First-principles data

We ran HSE on Cs3SiS3 (C2/m) and found that its calculated E_gap is 3.4 eV.
We ran r²SCAN on AcTc2O8Br (C2/m) and found that its m_h* along a is 12 m_0 and its hole effective mass along b is 29 m_0.